InAg2BS4 (I-4, No. 82) was studied in PBEsol, where its hole effective mass mh* harmonically averaged over directions equals 0.708 mₑ, its G_VRH equals 19.87 GPa, its Hill-averaged Young's modulus equals 55.00 GPa, its elastic tensor component C11 equals 100.8 GPa and its elastic tensor component C12 equals 68.76 GPa.
B5N2P2As (I-4m2) (-3% uniaxial strain along [001]) was studied in r²SCAN, where its volume equals 9.5 Å³/atom.